{"formula": "monoclinic HfO2", "sg": "P21/c", "case": "Nb on Hf's site next to a vacancy of O, charge -3, spin 1, on the O site with 3 Hf at a mean 2.08 Å, about C1 symmetry, nucleus: O with 2 Hf at 1.98 to 2.05 Å and 1 Nb at 2.17 Å, 2.17 Å from the atom with the most spin", "xc": "HSE06", "remark": "the ground state is unsure", "isotropic ¹⁷O hyperfine constant A_iso [MHz]": 3.13, "¹⁷O anisotropic hfi parameter (A∥ − a)/2 [MHz]": 0.98, "eQV_zz/h at the ¹⁷O nucleus [MHz]": -1.34, "asymmetry parameter η": 0.59, "net spin within the atom's Voronoi cell [electrons]": 0.055, "PAW-sphere s spin population of the atom [electrons]": -0.001}
{"formula": "monoclinic zirconium dioxide", "sg": "P2₁/c, monoclinic", "case": "niobium–vacancy complex (Nb_Zr–V_O), charge -1, spin 1, on the O site with 4 Zr at a mean 2.21 Å, about C1 symmetry, nucleus: O with 3 Zr at 2.05 to 2.15 Å, 3.58 Å from the atom with the most spin", "xc": "PBEsol on HSE06 geometries", "isotropic ¹⁷O hyperfine constant A_iso [MHz]": -2.56, "¹⁷O anisotropic hfi parameter (A∥ − a)/2 [MHz]": -1.55, "eQV_zz/h at the ¹⁷O nucleus [MHz]": -0.58, "net spin within the atom's Voronoi cell [electrons]": 0.034}